Computed values

An N atom (in C12H31GaN3; bonded to H, 2 C and Ga; donating an H bond to O) of reacted Ga(NEt2)3 (turned into C12H31GaN3 (with H from the slab, on O)) on α-cristobalite SiO2(101) surface with 4.9 single silanol groups per nm² (at a coverage of 0.61/nm²) was studied in HSE06 ΔSCF on r2SCAN+rVV10 geometries (remark: its lab check passed, but had no case like this; other products may be lower), where its N 1s binding energy (referenced to the vacuum level of the adsorbate-free surface, calibrated to one measured line) equals 405.95 eV.
A surface N atom (bonded to H and Si, and to Ta of the adsorbate; accepting an H bond from N, donating an H bond to N; 0.1 Å above the adsorbate-free surface's top heavy atom) beside the adsorbed product of the step N-H* + Ta(NtBu)(NEt2)3 → N-Ta(NtBu)(NEt2)2* + HNEt2 on NH2- and NH-covered beta-phase Si3N4(0001) (6.0 and 6.0 per nm², respectively) (at a coverage of 0.67/nm²) was studied in HSE06 ΔSCF on r2SCAN+rVV10 geometries (remark: its lab check passed, but had no case like this; the product may have lower forms), where its N 1s binding energy (referenced to the vacuum level of the adsorbate-free surface, calibrated to one measured line) equals 400.87 eV and its N 1s BE shift from the substrate signal equals 0.43 eV.
An N atom (bonded to 1 Ta at 1.90 Å and 2 Hf at 2.19 Å; 0.1 Å from the defect's centre; 1.9 Å into the amorphous HfO2 from the electrode's outer plane) at an O vacancy (2.0 Å into the amorphous HfO2 from the electrode's outer plane) in a stack of amorphous HfO2 sandwiched between TaN(001) electrodes with 4.8 additional O atoms/nm² was studied in PBEsol ΔSCF on r2SCAN geometries (remark: atoms' shifts narrowly missed their lab check; one small model of the interface; the stack has a lower, rebuilt form; includes a wider rearrangement of the stack; atoms move off their sites), where its N 1s BE (vs. E_F, calibrated to one measured line) equals 396.56 eV, its N 1s core-level shift (CLS) referenced to the mean binding energy within the electrode in the absence of the defect equals -1.74 eV, its initial-state component of the N 1s binding-energy shift, referenced to the average peak position inside the electrode in the defect-free structure equals -1.81 eV and its final-state contribution to the N 1s core-level shift relative to the mean line inside the electrode without the defect equals 0.07 eV.
Within PBEsol ΔSCF on r2SCAN+rVV10 geometries, an N atom (bonded to 2 C and Hf; one of 2 alike) of intact adsorbed HfCp(NMe2)3 on bare InP (110) substrate (at a coverage of 0.68/nm²) (remark: its lab check passed, but had no case like this) is found to have a N 1s binding energy (referenced to the vacuum level of the adsorbate-free surface, calibrated to one measured line) of 403.49 eV.
Within PBEsol ΔSCF on r2SCAN+rVV10 geometries, an N atom (bonded to O, and to 3 Al of the surface) of intact adsorbed NO on Al(111) (clean surface) (at a coverage of 0.91/nm²) (remark: its lab check passed, but had no case like this; at best metastable, as a reacted form is lower) is found to have a N 1s binding energy (referenced to the Fermi level, calibrated to one measured line) of 397.79 eV.
An N atom (in C8H24N4Ta; bonded to 2 C and Ta; N-C 1.45 Å, N-Ta 2.03 Å) of the adsorbed product of the step O-H* + Ta(NMe2)5 → O-Ta(NMe2)4* + HNMe2 on hydroxylated wurtzite ZnO(0001), with 5.6 bridging OH per nm² (coverage 0.92 per nm²) was studied in HSE06 ΔSCF on r2SCAN+rVV10 geometries (remark: its lab check passed, but had no case like this; the slab has an unscreened polarization field; the slab's own field lowers the top's lines by roughly 0.2 eV against the substrate's; the product may have lower forms), where its N 1s binding energy (referenced to the vacuum level of the adsorbate-free surface, calibrated to one measured line) equals 400.67 eV.
Within r2SCAN ΔSCF on r2SCAN+rVV10 geometries, an N atom (in C6H18N3Ti; bonded to 2 C and Ti; accepting an H bond from N; one of 2 alike) of the adsorbed product of the step N-Ti(NEtMe)3* + NH3 → N-Ti(NH2)(NEtMe)2* + HNEtMe (earlier: Ti(NEtMe)4 binds at N-H and loses NEtMe as HNEtMe) on TiN(111), with a full layer of NH in the places of the next N (coverage 1.08 per nm²) (remark: its lab check passed, but had no case like this; an idealized termination; the product may have lower forms; the hole is probably overscreened in this small cell) is found to have a N 1s binding energy (referenced to the Fermi level, calibrated to one measured line) of 397.91 eV, a N 1s BE shift from the substrate signal of 0.70 eV and a screening component of the substrate-referenced nitrogen 1s binding-energy shift of 1.26 eV.
Within PBEsol ΔSCF on r2SCAN geometries, an N atom (bonded to 5 Ti at 2.09 to 2.21 Å and 1 Hf at 2.16 Å; 3.0 Å from the defect's centre; in the electrode's outer plane) at F on N's site (in the electrode's outer plane) in a stack of metal-insulator-metal stack of monoclinic (010) HfO2 with (001) TiN electrodes (remark: atoms' shifts narrowly missed their lab check; one small model of the interface; the stack has a lower, rebuilt form) is found to have a N 1s BE (vs. E_F, calibrated to one measured line) of 397.58 eV, a N 1s core-level shift (CLS) referenced to the mean binding energy within the electrode in the absence of the defect of 0.32 eV, an initial-state component of the N 1s binding-energy shift, referenced to the average peak position inside the electrode in the defect-free structure of 0.17 eV and a final-state contribution to the N 1s core-level shift relative to the mean line inside the electrode without the defect of 0.15 eV.
Within PBEsol ΔSCF on r2SCAN+rVV10 geometries, an N atom (in C12H30N4W; bonded to C and W, and to Ta of the surface; one of 2 alike) of reacted W(NtBu)2(NMe2)2 (split into C10H24N3W (on N and Ta) and C2H6N (on Ta)) on clean (100) facet of the cubic polymorph of TaN (distorted structure) (at a coverage of 0.65/nm²) (remark: its lab check passed, but had no case like this; the thin slab distorts; the surface is metastable, as it has a lower form; the slab is probably too thin, so it may be 0.4 eV off; other products may be lower) is found to have a N 1s binding energy (referenced to the Fermi level, calibrated to one measured line) of 397.83 eV and a N 1s BE shift from the substrate signal of -0.81 eV.
An N atom (in C10H31N5Ta; bonded to H, 2 C and Ta; donating an H bond to O) of reacted Ta(NMe2)5 (turned into C10H31N5Ta (with H from the slab, on O)) on hydroxylated monoclinic ZrO2(-111), with 4.5 bridging OH per nm² (coverage 0.75 per nm²) was studied in HSE06 ΔSCF on r2SCAN+rVV10 geometries (remark: its lab check passed, but had no case like this; other products may be lower), where its N 1s binding energy (referenced to the vacuum level of the adsorbate-free surface, calibrated to one measured line) equals 404.30 eV.
An N atom (bonded to 2 C and Ta, and to Ni of the surface) of intact adsorbed Ta(NMe2)5 on bare NiSi(010), in the setting Pnma, whose b is the shortest axis (coverage 0.44 per nm²) was studied in r2SCAN ΔSCF on r2SCAN+rVV10 geometries (remark: its lab check passed, but had no case like this; the thin slab distorts; the surface is metastable, as it has a lower form; at best metastable, as a reacted form is lower), where its N 1s binding energy (referenced to the Fermi level, calibrated to one measured line) equals 398.54 eV.
A surface N atom (bonded to 3 Ga, and to Al of the adsorbate; level with the adsorbate-free surface's top heavy atom) beside reacted AlMe2(OiPr) (split into C4H10AlO (on Ga and N) and CH3 (on Ga)) on bare GaN (10-10) substrate (at a coverage of 1.01/nm²) was studied in PBEsol ΔSCF on r2SCAN+rVV10 geometries (remark: its lab check passed, but had no case like this; other products may be lower), where its N 1s binding energy (referenced to the vacuum level of the adsorbate-free surface, calibrated to one measured line) equals 401.79 eV and its N 1s BE shift from the substrate signal equals -0.29 eV.
An N atom (bonded to 2 C and Si, and to La of the surface) of intact adsorbed SiMe3(NMe2) on adsorbate-free hexagonal La2O3(0001) (at a coverage of 0.83/nm²) was studied in r2SCAN ΔSCF on r2SCAN+rVV10 geometries (remark: its lab check passed, but had no case like this; a little less sure, as it converged slowly), where its N 1s binding energy (referenced to the vacuum level of the adsorbate-free surface, calibrated to one measured line) equals 403.55 eV.
Within RPBE ΔSCF on r2SCAN+rVV10 geometries, an N atom (bonded to 2 H and C) of intact adsorbed aniline on Pd(111) (clean surface) (at a coverage of 0.95/nm²) (remark: its lab check passed, but had no case like this) is found to have a N 1s binding energy (referenced to the Fermi level, calibrated to one measured line) of 399.08 eV.
An N atom (in C6H18N3Si; bonded to 2 C and Si, and to Ta of the surface; one of 2 alike) of reacted SiH(NMe2)3 (split into C6H18N3Si (on Ta) and H (on Ta)) on Ta(110) (clean surface) (at a coverage of 0.81/nm²) was studied in r2SCAN ΔSCF on r2SCAN+rVV10 geometries (remark: its lab check passed, but had no case like this; other products may be lower), where its N 1s binding energy (referenced to the Fermi level, calibrated to one measured line) equals 399.08 eV.
An N atom (bonded to 2 C, and to Si of the surface) of intact adsorbed pyridine on unterminated 4H-SiC(11-20) surface (at a coverage of 0.93/nm²) was studied in PBEsol ΔSCF on r2SCAN+rVV10 geometries, where its N 1s binding energy (referenced to the vacuum level of the adsorbate-free surface, calibrated to one measured line) equals 403.12 eV.
Within r2SCAN ΔSCF on r2SCAN+rVV10 geometries, an N atom (bonded to O and Co, and to Ir of the surface) of intact adsorbed Co(CO)3(NO) on p(2×2)-O/Ir(111) (0.25 ML, fcc hollow) (at a coverage of 0.98/nm²) (remark: its lab check passed, but had no case like this; partly dissociated, with a bond stretched by over 18%; at best metastable, as a reacted form is lower) is found to have a N 1s binding energy (referenced to the Fermi level, calibrated to one measured line) of 399.86 eV.
An N atom (bonded to 2 H and N, and to Ti of the surface) of intact adsorbed N2H4 on bare (101) surface of anatase TiO2 (at a coverage of 0.86/nm²) was studied in HSE06 ΔSCF on r2SCAN+rVV10 geometries, where its N 1s binding energy (referenced to the vacuum level of the adsorbate-free surface, calibrated to one measured line) equals 406.29 eV.
A surface N atom (bonded to H and 3 Al; level with the adsorbate-free surface's top heavy atom) beside the adsorbed product of the step N2H4 → NHNH2* + H* (N2H4 dissociates at a bond to H) on bare AlN (10-10) substrate (at a coverage of 1.08/nm²) was studied in r2SCAN ΔSCF on r2SCAN+rVV10 geometries (remark: its lab check passed, but had no case like this; the product may have lower forms), where its N 1s binding energy (referenced to the vacuum level of the adsorbate-free surface, calibrated to one measured line) equals 402.28 eV, its N 1s BE shift from the substrate signal equals 1.17 eV, its initial-state part of BE(N 1s) − BE(substrate N 1s) equals 0.44 eV and its screening component of the substrate-referenced nitrogen 1s binding-energy shift equals 0.73 eV.
An N atom (bonded to H and 2 Si, and to Ga of the surface) of intact adsorbed SiMe3(NHSiMe3) on bare GaAs (110) substrate (at a coverage of 0.74/nm²) was studied in r2SCAN ΔSCF on r2SCAN+rVV10 geometries (remark: its lab check passed, but had no case like this), where its N 1s binding energy (referenced to the vacuum level of the adsorbate-free surface, calibrated to one measured line) equals 403.69 eV.
An N atom (in C4H13N2Si; bonded to 2 C and Si) of the adsorbed product of the step O-H* + SiH(NMe2)3 → O-SiH(NMe2)2* + HNMe2 on hydroxylated α-Al2O3(0001), with 5.1 terminal OH and 5.1 bridging OH per nm² (coverage 0.73 per nm²) was studied in PBEsol ΔSCF on r2SCAN+rVV10 geometries (remark: its lab check passed, but had no case like this; the product may have lower forms), where its N 1s binding energy (referenced to the vacuum level of the adsorbate-free surface, calibrated to one measured line) equals 403.99 eV.
Within r2SCAN ΔSCF on r2SCAN+rVV10 geometries, an N atom (in C4H13N2OTi; bonded to 2 C and Ti) of the adsorbed product of the step O-Ti(NMe2)3* + H2O → O-Ti(NMe2)2(OH)* + HNMe2 (earlier: Ti(NMe2)4 binds at O-H and loses NMe2 as HNMe2) on amorphous InGaZnO4 with 6.9 OH per nm² (coverage 0.86 per nm²) (remark: its lab check passed, but had no case like this; one small patch, and a learned potential made the glass; the surface is metastable, as it has a lower form; the product may have lower forms) is found to have a N 1s binding energy (referenced to the vacuum level of the adsorbate-free surface, calibrated to one measured line) of 402.69 eV.
An N atom (in C16H41HfN4; bonded to 2 C and Hf; one of 3 alike) of reacted Hf(NEt2)4 (turned into C16H41HfN4 (with H from the slab, on O)) on hydroxylated (-111) surface of monoclinic HfO2 with 2.3 terminal and 2.3 bridging OH groups per nm² (at a coverage of 0.57/nm²) was studied in PBEsol ΔSCF on r2SCAN+rVV10 geometries (remark: its lab check passed, but had no case like this; other products may be lower), where its N 1s binding energy (referenced to the vacuum level of the adsorbate-free surface, calibrated to one measured line) equals 402.13 eV.
An N atom (in C6H18N3Ti; bonded to 2 C and Ti; one of 2 alike) of the adsorbed product of the step Ti(NMe2)4 → Ti(NMe2)3* + NMe2* on Cu(100) (clean surface) (at a coverage of 0.99/nm²) was studied in r2SCAN ΔSCF on r2SCAN+rVV10 geometries (remark: its lab check passed, but had no case like this; the product may have lower forms), where its N 1s binding energy (referenced to the Fermi level, calibrated to one measured line) equals 398.13 eV.
Within HSE06 ΔSCF on r2SCAN+rVV10 geometries, an N atom (in C6H16NSi; bonded to 2 C and Si) of reacted SiH3(NiPr2) (split into C6H16FNSi (with F from the slab, with no bond to the surface) and H (on Si)) on F–Si(100)(2×1) with one Si–F bond per dimer atom (at a coverage of 0.85/nm²) (remark: its lab check passed, but had no case like this; other products may be lower) is found to have a N 1s binding energy (referenced to the vacuum level of the adsorbate-free surface, calibrated to one measured line) of 403.82 eV.
An N atom (in C12H33HfN4; bonded to 2 C and Hf; N-C 1.47 Å, N-Hf 2.11 Å) of reacted Hf(NEtMe)4 (turned into C12H33HfN4 (with H from the slab, on O)) on hydroxylated cubic bixbyite In2O3(111) (3.4 bridging OH/nm²) (at a coverage of 0.56/nm²) was studied in r2SCAN ΔSCF on r2SCAN+rVV10 geometries (remark: its lab check passed, but had no case like this; other products may be lower), where its N 1s binding energy (referenced to the vacuum level of the adsorbate-free surface, calibrated to one measured line) equals 402.57 eV.
An N atom (bonded to C and W, and to Ru of the surface) of intact adsorbed W(NtBu)2(NMe2)2 on Ru(0001) (clean surface) (at a coverage of 0.63/nm²) was studied in RPBE ΔSCF on r2SCAN+rVV10 geometries (remark: its lab check passed, but had no case like this; partly dissociated, with a bond stretched by over 18%; at best metastable, as a reacted form is lower), where its N 1s binding energy (referenced to the Fermi level, calibrated to one measured line) equals 397.14 eV.
An added N atom (bonded to 2 H at 1.01 to 1.02 Å and 1 Si at 1.73 Å; 0.7 Å into the amorphous HfO2 from the interface) at a Si dangling bond (backed by two Si and one O) with added NH2 (charge 0; 0.4 Å into the amorphous HfO2 from the interface) in a stack of HfO2 on Si(001) was studied in PBEsol ΔSCF on HSE06 geometries (remark: atoms' shifts narrowly missed their lab check; one small model of the interface), where its N 1s BE (vs. Si VBM, calibrated to one measured peak) equals 398.07 eV.
Within r2SCAN ΔSCF on r2SCAN+rVV10 geometries, an N atom (in C2H6N; bonded to 2 C, and to Ge of the surface) of reacted Ta(NMe2)5 (split into C8H24N4Ta (on Ge) and C2H6N (on Ge)) on bare Ge(100), with buckled dimers (p(2×2)) (coverage 0.78 per nm²) (remark: its lab check passed, but had no case like this; other products may be lower) is found to have a N 1s binding energy (referenced to the vacuum level of the adsorbate-free surface, calibrated to one measured line) of 402.53 eV.
An N atom (bonded to 2 H and C, and to Zn of the surface; donating an H bond to S) of intact adsorbed aniline on bare zinc-blende ZnS(110) (at a coverage of 0.82/nm²) was studied in r2SCAN ΔSCF on r2SCAN+rVV10 geometries (remark: its lab check passed, but had no case like this), where its N 1s binding energy (referenced to the vacuum level of the adsorbate-free surface, calibrated to one measured line) equals 405.64 eV.
An N atom (bonded to 2 C and Ta, and to W of the surface; one of 3 alike) of intact adsorbed Ta(NMe2)5 on W(110) (clean surface) (at a coverage of 0.88/nm²) was studied in PBEsol ΔSCF on r2SCAN+rVV10 geometries (remark: its lab check passed, but had no case like this; partly dissociated, with a bond stretched by over 18%; at best metastable, as a reacted form is lower), where its N 1s binding energy (referenced to the Fermi level, calibrated to one measured line) equals 398.70 eV.
An N atom (bonded to 2 C and Zr) of intact adsorbed Zr(NMe2)4 on bare MgO(100) (coverage 0.71 per nm²) was studied in r2SCAN ΔSCF on r2SCAN+rVV10 geometries (remark: its lab check passed, but had no case like this), where its N 1s binding energy (referenced to the vacuum level of the adsorbate-free surface, calibrated to one measured line) equals 401.90 eV.